{"compound": "MoP", "space_group": "#187", "system": "Fe diffusion by exchange with a vacancy, Mo-substitutional, in a pair with V_Mo, rich limits at Δμi = 0 or zero vacancy formation energy, whichever is reached first, without other compounds", "method": "RPBE on r2SCAN geometries", "remark": "the same calculation in r2SCAN missed its lab check; diffusion in real samples may be far faster", "diffusion activation energy at the equilibrium vacancy concentration under Mo-rich conditions [eV]": 5.66, "diffusion activation energy at the equilibrium vacancy concentration under P-rich conditions [eV]": 4.41}
{"compound": "amorphous In-Ga-O with In:Ga = 1:1", "system": "11 O atoms (those within 4 Å of the defect) at an O vacancy (charge +2; the missing O was bonded to 1 In and 2 Ga; nearest metals In at 2.4 Å, Ga at 2.9 Å, In at 3.3 Å, Ga at 3.4 Å and Ga at 3.5 Å)", "method": "r2SCAN", "remark": "not checked against measurements; a learned potential made the glass; includes a lasting rearrangement of the glass; without the cell's charged background, about 0.2 eV higher per unit of positive charge", "mean O 1s binding energy shift in the initial-state approximation, relative to the same atoms without the defect [eV]": 0.02}
{"compound": "silicon (100) surface (2×1) whose dimers each carry one hydrogen atom and one NH2 group, with all the groups on the same side of the row", "system": "surface Si atom (bonded to N and 2 Si, and to C of the adsorbate; 1.5 Å below the adsorbate-free surface's top heavy atom) beside reacted C2H4 (inserted into a surface Si-Si bond), adsorbed at an areal density of 0.85/nm²", "method": "r2SCAN+rVV10", "remark": "other products may be lower", "bond distance R(Si–N) [Å]": 1.74, "minimum Si–Si bond length [Å]": 2.35, "max. Si-Si bond distance [Å]": 2.40, "interatomic distance of the Si-C bond (substrate to adsorbate) [Å]": 1.90}
{"compound": "(10-10) surface of β-Si3N4 bearing 4.5 NH2 and 4.5 NH per square nanometer", "system": "band of the antisymmetric N-C stretch of CH3 bonded to N (3 modes per cell) at the reacting site after the step N-H* + Hf(NMe2)4 → N-Hf(NMe2)3* + HNMe2, 1.3 nm² supercell", "method": "rev-vdW-DF2", "remark": "the product may have lower forms", "mean length of the bonds involved in the stretch [Å]": 1.450}